DFT results

formula	system	functional	remark	molecular adsorption energy (negative if bound) [eV]
amorphous SiO2 after drying, with exposed, strained Si and a free OH coverage of 1.4 per nm²	methylsilane adsorbed, 1.45 nm² supercell	ωB97M-V//r²SCAN+rVV10	not checked against measurements; one patch of a glass that a learned potential made; the slab has a lower form	-0.46